α-quartz silica, Zr_Si–Oᵢ complex, charge state -1, C1 symmetry by RPBE at r2SCAN's lattice => O–Si bond length at the defect 1.798 Å
am-InGaZnO₄, O atom (bonded to 1 In, 1 Ga and 1 Zn; 2.97 Å from the defect) at an O vacancy holding one H (charge -1; as H on metal; the missing O was bonded to 2 Ga and 2 Zn; nearest metals Zn at 2.0 Å, Ga at 2.0 Å, Zn at 2.0 Å, Ga at 2.4 Å and Zn at 3.3 Å) by LAK on r2SCAN geometries (remark: such values missed their lab check; a learned potential made the glass; metals trap two of the electrons, and in HSE06 such forms are almost never as stable as charge +1) => oxygen-17 quadrupolar coupling C_Q 4.48 MHz